Computed values

The reaction Al* + F* + SiI4(g) → AlI* + SiFI3(g) at a top Al atom (originally bonded to 3 F and 3 O) on fluorinated α-Al2O3(0001), θ(F) = 10.2 nm⁻² (with surface reconstruction, 1.37 nm² surface cell) was studied in r2SCAN+rVV10 (remark: not checked against measurements; the starting site has a lower form; the surface has many rebuilt forms, and lower ones may exist), where its energy of reaction for ligand uptake equals -0.30 eV.
The reaction Hf(HCOO)* + F* + HCOOH(g) → Hf(HCOO)2* + HF(g) at a top Hf atom (originally bonded to 5 F and 1 O) on amorphous HfO2 with 6.7×10¹⁴ F atoms/cm² (A = 1.19 nm² per surface cell) was studied in ωB97M-V//r2SCAN+rVV10 (remark: not checked against measurements; one patch of a glass that a learned potential made; the surface is metastable, as it has a lower form), where its energy of reaction for ligand uptake equals -0.74 eV.
The reaction Al* + F* + Ga(NMe2)3(g) → Al(NMe2)* + GaF(NMe2)2(g) at a top Al atom (originally bonded to 5 F) on α-AlF3(01-12) at its fivefold site (1.92 nm² cell) was studied in r2SCAN+rVV10 (remark: not checked against measurements; a state may be metastable), where its energy of reaction for ligand uptake equals 0.49 eV.